Calculated properties

The (100) surface of Ta3Pd [Cmmm] (6.9 Å film) was studied in HSE12s, where its density of states within about 0.2 eV of the Fermi energy equals 0.862 states/eV per atom. Within PBEsol, a (101)-oriented NbRu5Si4 surface [P4/mmm] (film 8.6 angstroms in thickness) (remark: doubtful) is found to have a density of states within about 0.2 eV of the Fermi energy of 0.559 states/eV per atom. Within r²SCAN, a (110)-oriented film of VRu (thickness ~8 Å, Cu replacing the outermost Ru atoms) is found to have a density of states within about 0.2 eV of the Fermi energy of 0.891 states/eV per atom, an electron spin polarization in an energy window around EF of 53.04 % and a largest atomic spin magnetic moment of 2.107 μB. Within r2SCAN+rVV10, a (001)-oriented Pd2Ni surface [Immm] (film 12.2 angstroms in thickness) is found to have a density of states within about 0.2 eV of the Fermi energy of 1.097 states/eV per atom, an electron spin polarization in an energy window around EF of -76.89 % and a largest atomic spin magnetic moment of 1.118 μB. a (010)-oriented Pd3Au4 surface [Immm] (film 3.9 angstroms in thickness) was studied in r²SCAN, where its density of states within about 0.2 eV of the Fermi energy equals 0.604 states/eV per atom. Within PBEsol, a (110)-oriented Ti3Cu2Ga surface [P4/mmm] (film 7.9 angstroms in thickness) is found to have a density of states within about 0.2 eV of the Fermi energy of 1.288 states/eV per atom. Within LDA, a (010)-oriented TaSn2 surface [Fddd] (film 4.9 angstroms in thickness) is found to have a density of states within about 0.2 eV of the Fermi energy of 0.788 states/eV per atom. Within r2SCAN+SOC, a (100)-oriented CsCuF3 surface [I4/mcm] (film 6.5 angstroms in thickness) (remark: doubtful) is found to have a density of states within about 0.2 eV of the Fermi energy of 0.225 states/eV per atom. a (100)-oriented HfCuGe2 surface [P4/nmm] (film 7.5 angstroms in thickness) was studied in HISS+SOC, where its density of states within about 0.2 eV of the Fermi energy equals 0.444 states/eV per atom. La2CoPtGe4 [Amm2] was studied in PBEsol, where its density of states within about 0.2 eV of the Fermi energy equals 0.494 states/eV per atom. Within r²SCAN, the (11-20) surface of ZrCuSn [P63mc] (4.4 Å film) is found to have a density of states within about 0.2 eV of the Fermi energy of 0.731 states/eV per atom. Within LDA, a 2D slab of ScHCl [R-3m] (1L) is found to have a density of states within about 0.2 eV of the Fermi energy of 0.211 states/eV per atom. Within HSE06, a (10-10)-oriented Zr3Ir2AuAl3 surface [P-62m] (film 12.6 angstroms in thickness) is found to have a density of states within about 0.2 eV of the Fermi energy of 0.390 states/eV per atom. V2Ni3 [Cmcm] was studied in HSE06, where its density of states within about 0.2 eV of the Fermi energy equals 0.314 states/eV per atom, its electron spin polarization in an energy window around EF equals 21.06 % and its largest atomic spin magnetic moment equals 0.918 μB. VPd3 [Pm-3m] was studied in optB86b-vdW, where its density of states within about 0.2 eV of the Fermi energy equals 1.211 states/eV per atom, its ⟨vF⟩ equals 2.108 10⁵ m/s, its electron spin polarization in an energy window around EF equals 88.17 % and its largest atomic spin magnetic moment equals 1.332 μB. a (010)-oriented TaNiP surface [Pnma] (film 7.1 angstroms in thickness) was studied in r²SCAN, where its density of states within about 0.2 eV of the Fermi energy equals 0.547 states/eV per atom. Within r²SCAN, a (110)-oriented V5MoFe4 surface [P4/mmm] (film 8.2 angstroms in thickness) (remark: doubtful) is found to have a density of states within about 0.2 eV of the Fermi energy of 0.878 states/eV per atom, an electron spin polarization in an energy window around EF of -17.63 % and a largest atomic spin magnetic moment of 2.733 μB. Within r²SCAN, a (100)-oriented CaPt2Ga2 surface [I4/mmm] (film 4.1 angstroms in thickness) (remark: doubtful) is found to have a density of states within about 0.2 eV of the Fermi energy of 0.582 states/eV per atom. ordered Ba2.5Ca0.5Mg2 [P4/mmm] was studied in r2SCAN+SOC, where its density of states within about 0.2 eV of the Fermi energy equals 1.033 states/eV per atom. The (11-20) surface of PtNiO2 [R-3m] (5.7 Å film) was studied in r²SCAN (remark: not the ground state), where its density of states within about 0.2 eV of the Fermi energy equals 0.314 states/eV per atom, its electron spin polarization in an energy window around EF equals 68.55 % and its largest atomic spin magnetic moment equals 1.321 μB. a (001)-oriented SnGe5 surface [P2_1/m] (10.1 Å film with H-terminated surfaces) was studied in PBEsol, where its density of states within about 0.2 eV of the Fermi energy equals 0.023 states/eV per atom and its γ (relative to bulk and molecular H2) equals 0.297 J/m². a (11-20)-oriented Ba2PtNi surface [R3m] (film 4.3 angstroms in thickness) was studied in PBEsol, where its density of states within about 0.2 eV of the Fermi energy equals 1.224 states/eV per atom, its largest atomic spin magnetic moment equals 0.000 μB and its electron spin polarization in an energy window around EF equals -3.31 %. The (010) surface of CrZrTaC3 [Imm2] (8.9 Å film) was studied in HSEsol, where its density of states within about 0.2 eV of the Fermi energy equals 0.166 states/eV per atom, its electron spin polarization in an energy window around EF equals 12.03 % and its largest atomic spin magnetic moment equals 2.612 μB. Within WC, a (0001)-oriented Rh2Pt surface [P-3m1] (film 13.2 angstroms in thickness) is found to have a density of states within about 0.2 eV of the Fermi energy of 1.759 states/eV per atom.